Computed values

Nb3Re (Fm-3m), (331) surface by r2SCAN => surface formation energy 2.86 J/m²
In6Se7 (P2_1/m), (10-1) surface by r2SCAN+rVV10 => surface formation energy 0.48 J/m²
V2WC3 (Immm), (130) surface by r2SCAN => surface formation energy 1.31 J/m²
YCoSi2 (Cmcm), (001) surface, no spin by r2SCAN => surface formation energy 1.57 J/m²
Li5Ag15Po3 (P-3), (0001) surface by r2SCAN => surface formation energy 0.16 J/m²
Li4IrPtGa2 (R3m), (01-12) surface by r2SCAN => surface formation energy 0.88 J/m²
Pd7B4 (C2/c), (20-1) surface by r2SCAN => surface formation energy 1.51 J/m²
monoclinic WO2, (010) surface by r2SCAN+U => surface formation energy 2.61 J/m²
Os2FeSb (Fm-3m), (111) surface by r2SCAN => surface formation energy 1.40 J/m²
LaMg2Ni9 (R-3m), (02-21) surface by r2SCAN => surface formation energy 1.77 J/m²
Li20Sr10GeSi8O36(O2)2 (P1), (110) surface by r2SCAN => surface formation energy 1.00 J/m²
MgZnGa2S5 (Pm), (001) surface by r2SCAN => surface formation energy 0.03 J/m²